r²SCAN+rVV10 predicts that a C atom (in C6H18HfN3; bonded to 3 H and N; one of 6 alike) of reacted Hf(NMe2)4 (split into C6H18HfN3 (on Mo and O) and C2H6N (on Mo)) on Mo(110), with half a layer of O in threefold hollows (2×1) (coverage 0.89 per nm²) (remark: other products may be lower) has a shortest C–H bond length of 1.09 Å, a longest C–H bond length of 1.10 Å, a bond length d(C-N) of 1.47 Å and a perpendicular height above the outermost heavy atom of the adsorbate-free substrate of 2.1 Å.
RPBE//rev-vdW-DF2 predicts that the reaction Ru(PhEt)(chd)(g) + 2 H2(g) → Ru(s) + C6H6(g) + 4 C2H4(g) (PhEt: ethylbenzene, chd: 1,3-cyclohexadiene) (remark: this method missed its lab check, putting depositions too far uphill) has an electronic energy change of the reaction, ΔE of -0.17 eV, a reaction free energy at 200 °C with each gas at 1 bar of -2.07 eV, a reaction free energy at 300 °C with each gas at 1 bar of -2.48 eV and a reaction free energy at 400 °C with each gas at 1 bar of -2.88 eV.
DD-PBE0 predicts that a substitutional nitrogen impurity (N_O) in amorphous InGaZnO4 (at an O site originally bonded to Ga at 1.82 Å, In at 2.10 Å, In at 2.11 Å) (remark: a learned potential made the glass; not checked against measurements, and a related check on crystals missed; one site in one model) has an E_c − ε(+/-) of 1.17 eV and an ε(+/-) − E_v of 2.13 eV.
PBEsol ΔSCF on r²SCAN+rVV10 geometries predicts that a surface Cu atom (bonded to 9 Cu, and to Si of the adsorbate; level with the adsorbate-free surface's top heavy atom; one of 3 alike) beside reacted SiCl2 (split into ClSi (on Cu) and Cl (on Cu)) on clean Cu(111) (coverage 1.14 per nm²) (remark: its lab check passed, but had no case like this; other products may be lower) has a Cu 2p3/2 core-level binding energy relative to E_F (calibrated against one experimental peak) of 933.09 eV and an E_B(Cu 2p3/2) − E_B(substrate Cu 2p3/2) of 0.28 eV.
r²SCAN+rVV10//rev-vdW-DF2 predicts that the reaction Ir(Me-amd)* → Ir* + Me-amd* on Ir(111) (Me-amd: N,N'-dimethylacetamidinate) (remark: the same calculation in rev-vdW-DF2 missed its lab check) has a reaction barrier measured from the adsorbed reactant of 0.55 eV.
PBE0-D3(BJ)//ωB97X-D3(BJ) gives the gas-phase DEA process e⁻ + Zr(SH) → Zr + SH⁻ (remark: not checked against measurements; a ground state's spin is unsure; an atom's spin-orbit lowering may be too small; the neutral has a lower form) a thermochemical threshold at 0 K of 1.67 eV.
HSE06 hybrid DFT gives In on Hf's site next to a vacancy of O in monoclinic HfO2 (space group P21/c) (on the O site with 3 Hf neighbours at a mean 2.08 Å, net spin 1 μB at charge 0 and 0 μB at charge -1) (remark: one charge is never the lowest (negative U); one vibration describes it poorly; the host also self-traps holes; such barriers missed their lab check, and real ones can be far lower) a classical h⁺ capture barrier (CCD curve crossing, q_initial = -1) of 1.00 eV and a Marcus barrier height for hole trapping at the defect with charge -1 of 0.53 eV.
transition-state theory on ωB97M-V//r²SCAN+rVV10 predicts that the reaction O-H* + Ru(EtCp)2 → O-Ru(EtCp)* + EtCpH (Ru(EtCp)2 = bis(ethylcyclopentadienyl)ruthenium) at a full inhibitor layer of butanoic acid (bound by nPrCOOH + OH* → C4H7O2* + H2O; 3.4 per nm²) on amorphous SiO2 with 4.1 OH per 100 Å² of surface (1.45 nm² cell, gas at 10 Pa) (remark: not checked against measurements; a higher saddle may lie on the way; one patch of a glass that a learned potential made; the slab has a lower form; with estimated vibrations) has a log10 of the net rate per site in s⁻¹ at 150 °C, ignoring competing reactions of -42.3, a log10 of the net rate per site in s⁻¹ at 250 °C, ignoring competing reactions of -34.9 and a log10 of the net rate per site in s⁻¹ at 350 °C, ignoring competing reactions of -29.8.
r²SCAN ΔSCF gives the (N_i–N_i) defect complex in diamond cubic Si (charge 0, atom: Si with 2 N at 1.73 to 1.76 Å and 3 Si at 2.31 to 2.48 Å, 1.7 Å from the defect) (remark: such values missed their lab check; one k-point can split like atoms by about 0.3 eV; the frozen core may make Si's shifts 10 to 20% too large; r2SCAN's shift here is within 25% of that measured for like bonds) a Si 2p core-level shift relative to the perfect crystal of 0.92 eV, an initial-state contribution to the Si 2p core-level shift relative to the perfect crystal of 0.46 eV and a final-state relaxation contribution to the Si 2p BE shift from the perfect-lattice value of 0.46 eV.
r2SCAN meta-GGA gives a Sb_Si center in beta-Si3N4 (net spin 1 μB at charge -2 and 0 μB at charge -3) (remark: it has rearranged away from the named sites; one vibration describes it poorly; such barriers missed their lab check, and real ones can be far lower) a classical barrier for electron capture at charge state -2 (configuration-coordinate diagram) of 0.23 eV, a Marcus activation energy for electron capture by the defect in charge state -2 of 0.16 eV and a Marcus barrier height for hole trapping at the defect with charge -3 of 2.10 eV.
r2SCAN meta-GGA predicts that the polar Pca2₁ phase of Hf0.5Zr0.5O2 with 6.25 cat.% Y and F on 3.12% of anion sites (stress-free, one quasi-random Hf15Zr15Y2O62F2 cell, single domain, axis 1 the long one and 3 along the polarization as counted from fluorite) (remark: not checked against measurements) has an e33 of -1.30 C/m2, an e31 of -1.76 C/m2, an e32 of -1.59 C/m2, an e15 of -0.29 C/m2 and an e24 of 0.66 C/m2.
r2SCAN meta-GGA predicts that an O atom (bonded to 2 Ga and 1 Zn; to 2 Ga without the defect; 3.43 Å from the defect) at an O vacancy holding two H (charge 0; as two H on metals; the missing O was bonded to 2 Ga and 1 Zn; nearest metals Ga at 1.8 Å, Zn at 2.0 Å, Zn at 2.5 Å, Zn at 2.6 Å and Zn at 3.5 Å) in amorphous Ga-Zn mixed oxide with a molar Ga-to-Zn ratio of 1:2 (remark: such values missed their lab check; a learned potential made the glass; includes a lasting rearrangement of the glass) has a ¹⁷O quadrupole coupling C_Q (eQV_zz/h) of 5.03 MHz and an electric field gradient asymmetry parameter of 0.47.